Simulation summary

Within PBEsol, a neutral Ta antisite on the Rh site (next to 4 Rh, 4 Ta and 4 Ti) in Ti$_{2}$TaRh$_{3}$ [P4/mmm, #123] (24-atom cell) is found to have a DOS near E$_{F}$ (about ±0.4 eV) of 0.957 states/eV per atom. Pt on the Ru site (site 4 of 4) in Ru$_{7}$Ni$_{3}$ [P-6m2, #187] (14.3% Pt) was studied in mBEEF, where its DOS near E$_{F}$ (about ±0.4 eV) equals 0.969 states/eV per atom, its spin polarization near E$_{F}$ equals -26.98 %, its total spin moment per cell equals 1.989 Bohr magnetons and its maximum atom-resolved spin moment equals 0.807 Bohr magnetons. Within r2SCAN, a neutral Mg antisite on the Sr site (next to 8 Mg, 5 Sr and 1 Y) in Sr$_{3}$Mg$_{4}$Y [P4/mmm, #123] (32-atom cell) is found to have a DOS near E$_{F}$ (about ±0.4 eV) of 0.866 states/eV per atom. A neutral missing Si atom (site 1 of 3) in La$_{2}$Pd$_{3}$AlSi$_{4}$ [P-4m2, #115] (40-atom cell) was studied in r2SCAN, where its DOS near E$_{F}$ (about ±0.4 eV) equals 0.358 states/eV per atom. Within r²SCAN+D3(BJ), In on the Sn site in TiSnTaSe$_{6}$ [P3m1, #156] (1 in 4) is found to have a DOS near E$_{F}$ (about ±0.4 eV) of 0.372 states/eV per atom. A neutral missing Pt atom (next to 8 Pt, 2 W and 2 Zn) in WPt$_{6}$Zn [P4/mmm, #123] (32-atom cell) was studied in r2SCAN, where its DOS near E$_{F}$ (about ±0.4 eV) equals 0.512 states/eV per atom. TaSn$_{4}$S$_{7}$Se$_{3}$ [P3m1, #156] was studied in r²SCAN+D3(BJ), where its DOS near E$_{F}$ (about ±0.4 eV) equals 0.172 states/eV per atom. NbSn$_{2}$PtTe$_{4}$Se$_{4}$ [P2/m, #10] was studied in HSE06+D3(BJ), where its DOS near E$_{F}$ (about ±0.4 eV) equals 0.284 states/eV per atom. Within r2SCAN, TaMo$_{3}$S$_{7}$Se [P3m1, #156] is found to have a DOS near E$_{F}$ (about ±0.4 eV) of 0.188 states/eV per atom. Si substituting for Mn in MnB2 [P6/mmm] (1 in 8) was studied in HISS (remark: not the ground state), where its DOS near E$_{F}$ (about ±0.4 eV) equals 0.224 states/eV per atom, its spin polarization near E$_{F}$ equals 37.00 %, its total spin moment per cell equals 23.97 Bohr magnetons and its maximum atom-resolved spin moment equals 3.514 Bohr magnetons. A neutral missing Ge atom in V$_{2}$Ni$_{9}$Ge [P4/mmm, #123] (48-atom cell) was studied in PBEsol, where its DOS near E$_{F}$ (about ±0.4 eV) equals 1.050 states/eV per atom, its total spin moment per cell equals 0.001 Bohr magnetons and its maximum atom-resolved spin moment equals 0.000 Bohr magnetons. Within r2SCAN, a neutral In interstitial in Co2In3 [P-3m1] (30-atom cell) is found to have a DOS near E$_{F}$ (about ±0.4 eV) of 0.643 states/eV per atom, a spin polarization near E$_{F}$ of -54.39 % and a maximum atom-resolved spin moment of 1.164 Bohr magnetons. Zn on the Co site (site 1 of 2) in C14 Laves phase TaCo$_{2}$ (1 in 24) was studied in HSE06, where its DOS near E$_{F}$ (about ±0.4 eV) equals 0.427 states/eV per atom, its spin polarization near E$_{F}$ equals 6.74 %, its total spin moment per cell equals 56.17 Bohr magnetons and its maximum atom-resolved spin moment equals 2.248 Bohr magnetons. Y$_{4}$Se$_{3}$O$_{2}$ [C2/m, #12] was studied in HSE12, where its DOS near E$_{F}$ (about ±0.4 eV) equals 0.241 states/eV per atom. Within r2SCAN, CaLaPd5As2 [P4/mmm] is found to have a DOS near E$_{F}$ (about ±0.4 eV) of 0.302 states/eV per atom. Au on the W site in β-tungsten diphosphide (25% Au) was studied in PBEsol, where its DOS near E$_{F}$ (about ±0.4 eV) equals 0.325 states/eV per atom.